Within BEEF-vdW, Be3 Cd1 S3 Se1 [R3m] is found to have a wavenumber of the lowest-lying optical phonon at the Brillouin zone centre (negative if imaginary) of 44.65 cm^-1.